DFT results

Formula	Space group	System	Functional	Remark	Result
MgLa2HfO6	R-3	(11-20) surface, 11.4 Å film	r²SCAN	-	calculated band gap 4.31 eV
CuAg9 (101)	P4/m	13.5 Å thick layer	v2-sregTM	doubtful: the k-mesh, or the interpolation on it, may be too coarse	average DOS within approximately ±0.2 eV of the Fermi level 0.299 states/eV per atom
CdPb2SeTe2	Imm2	-	r2SCAN+SOC	-	average DOS within approximately ±0.2 eV of the Fermi level 0.040 states/eV per atom
W2V6Ti3Ta	R3m	-	GGA-PBEsol	-	average volume per atom 15.0 Å3/atom